DFT results

- delafossite LaCuO2 (#166), substitutional Fe impurity at the Cu site (FeCu), 1-in-8 replacement: HSE06 hybrid DFT net spin magnetisation per cell 3 Bohr magnetons, largest local magnetic moment (spin contribution) 3.033 Bohr magnetons
- rhombohedral CaCr2HfO6 (#146), substitutional Sn impurity at the Cr site (SnCr) (site 1 of 2), 1-in-8 replacement: DFT (PBEsol) net spin magnetisation per cell 4 Bohr magnetons, largest local magnetic moment (spin contribution) 2.562 Bohr magnetons
- Cd3B2O6 (P-1), neutral Cd vacancy (site 3 of 3), 44-atom cell: r2SCAN meta-GGA net spin magnetisation per cell 2 Bohr magnetons, largest local magnetic moment (spin contribution) 0.387 Bohr magnetons
- BSe, substitutional C impurity at the B site (CB) in a sheet, 1-in-32 replacement: DFT (PBEsol) (remark: doubtful) net spin magnetisation per cell 0.500 Bohr magnetons, largest local magnetic moment (spin contribution) 0.089 Bohr magnetons
- orthorhombic Fr2CdTe2 (#72), substitutional In impurity at the Cd site (InCd), 1-in-6 replacement: r2SCAN meta-GGA net spin magnetisation per cell 1 Bohr magnetons, largest local magnetic moment (spin contribution) 0.203 Bohr magnetons
- rhombohedral Ca3Sb2S4Te2 (#166), substitutional As impurity at the S site (AsS) (next to 3 Ca and 3 Sb), 1-in-16 replacement: r2SCAN+D3(BJ) net spin magnetisation per cell 1 Bohr magnetons, largest local magnetic moment (spin contribution) 0.195 Bohr magnetons
- monoclinic Rb2NaMnO4 (#11), substitutional S impurity at the O site (SO) (site 1 of 3), 1-in-16 replacement: r2SCAN+rVV10 net spin magnetisation per cell 8 Bohr magnetons, largest local magnetic moment (spin contribution) 1.546 Bohr magnetons
- tetragonal AlBN2 (#115), neutral Al vacancy (VAl), cell size N_atoms = 32: r2SCAN meta-GGA (remark: doubtful: the moment doesn't fit the electron count, so bands are partly filled on this k-mesh) net spin magnetisation per cell 0.875 Bohr magnetons, largest local magnetic moment (spin contribution) 0.242 Bohr magnetons